formula	space group	method	energy of formation [eV per atom]
cubic Laves phase Ni2Gd	-	GGA-PBEsol	-0.44
W2CsS6	Fd-3m, #227	GGA-PBE	-0.46